First-principles data

Formula; Case; Method; Remark; Result
fluorinated MgO(111), with 13.1 bridging F per nm²; -; HSE06//r²SCAN+rVV10; a thin slab's edges, which may be those of its other face; "valence band maximum relative to the vacuum level -8.96 eV; conduction band minimum relative to the vacuum level -1.79 eV"
am-InGaZnO4; "O atom (bonded to 1 In and 3 Zn; 3.73 Å from the defect) at interstitial H (charge -1; as a hydroxyl; nearest metals Zn at 2.3 Å, In at 2.4 Å, Zn at 2.4 Å, Zn at 2.5 Å and Zn at 2.8 Å)"; LAK on r²SCAN geometries; "such values missed their lab check; a learned potential made the glass; it may ionize in a larger cell; metals trap two of the electrons, and in HSE06 such forms are almost never as stable as charge +1; includes a lasting rearrangement of the glass"; quadrupole coupling C_Q of ¹⁷O 2.18 MHz
bare TiN(100) slab; "reaction MoO2Cl2 → MoO2Cl* + Cl* at a full inhibitor layer of HCOOH (bound by HCOOH → CHO2* + ½ H2; 5.6 per nm²), less one molecule per cell,, supercell area of 1.78 nm²"; optB88-vdW//r²SCAN+rVV10; not checked against measurements; reaction energy (from the separated reactants to the adsorbed products) -1.96 eV
an isolated pair of neutral F and Sc atoms; lowest electronic state found, relative to the separate atoms; scalar-relativistic Hartree-Fock; not checked against measurements; "interaction energy (0.4 Å apart) 869.5 eV; interaction energy (0.45 Å apart) 646.2 eV; interaction energy (0.5 Å apart) 475.7 eV; interaction energy (0.6 Å apart) 256.4 eV; interaction energy (0.7 Å apart) 142.7 eV; interaction energy (0.8 Å apart) 83.10 eV"
ZnCl(NSi2H6)⁻(g) → Zn(NSi2H6)(g) + Cl⁻(g); -; ωB97M-V//ωB97X-D3(BJ); not checked against measurements; dissociation energy at 0 K 1.99 eV
ion-pair production in the gas phase (e + TaO2I → TaOI⁺ + O⁻ + e); -; B2GP-PLYP-D3(BJ)//ωB97X-D3(BJ); not checked against measurements; thermochemical threshold energy at 0 K 13.33 eV
surface reaction NH3_ads → NH2_ads + H_ads on Ir(111) with 7.8 × 10¹⁴ cm⁻² of preadsorbed F; A = 1.03 nm²; optB88-vdW//rev-vdW-DF2; the same calculation in rev-vdW-DF2 missed its lab check on clean surfaces' barriers; "activation barrier from the adsorbed reactant 2.16 eV; reverse activation barrier from the separately adsorbed products 0.90 eV; energy of the transition state less that on the clean surface, both relative to the gas -0.62 eV"
the Σ41 (910)[001] symmetric tilt grain boundary in bcc Mo; -; LAK + Landauer transport; "the same calculation in r2SCAN missed its lab check; may depend on the cell's size"; "specific resistance 0.399 fΩ m²; mean electron reflection probability 32.3 %; Landauer conductance per area 0.8095 ×10¹⁵ S/m²"
the gas-phase dissociative electron attachment e⁻ + MoCl2Br → MoCl2 + Br⁻; -; CCSD(T)//ωB97X-D3(BJ); not checked against measurements; thermochemical threshold energy at 0 K 0.05 eV
a-In-Ga-O (cation ratio In:Ga = 3:1); "In atom (bonded to 5 O; to 6 O without the defect; 2.97 Å from the defect) at an O vacancy holding one H (charge +1; as H on metal; the missing O was bonded to 4 In; nearest metals In at 2.1 Å, In at 2.2 Å, In at 2.3 Å, In at 3.0 Å and Ga at 3.3 Å)"; r²SCAN; "such values missed their lab check, which had only other elements; a learned potential made the glass; the sign means little, as η is near 1"; "quadrupole coupling C_Q of ¹¹⁵In 278 MHz; field-gradient asymmetry η 0.98"
bare (111) face of platinum; "reaction Hf(NMe2)4 → C8H23HfN4* + H* (by C-H scission; Hf(NMe2)4 = tetrakis(dimethylamido)hafnium) at a full inhibitor layer of 3-hexyne (bound by hexyne → C6H9* + ½ H2; 3.0 per nm²), 10 Pa gas pressure, 1.67 nm² cell"; transition-state theory on rev-vdW-DF2//r²SCAN+rVV10; "not checked against measurements; a product has no bond to the surface, and might desorb; with estimated vibrations"; log10 of the reverse rate constant in s⁻¹ (250 °C) 8.9
amorphous In-Ga-Zn oxide (In:Ga:Zn = 3:2:1); "O vacancy holding one H (charge 0; as H on metal; the missing O was bonded to 2 In, 1 Ga and 1 Zn; nearest metals Ga at 1.9 Å, In at 2.4 Å, Zn at 2.5 Å, In at 2.6 Å and In at 3.6 Å)"; HSE06 on r²SCAN geometries; "not checked against measurements; a learned potential made the glass; it may ionize in a larger cell; this form is never the stable one in HSE06"; "standard deviation of the whole ESR pattern from In, Ga and H hyperfine splittings 549.5 mT; standard deviation of the whole ESR pattern from In, Ga and H hyperfine splittings (without the nucleus that adds most) 9.7 mT; participation ratio of the spin (as a share of a cell of about 170 atoms) 0.026"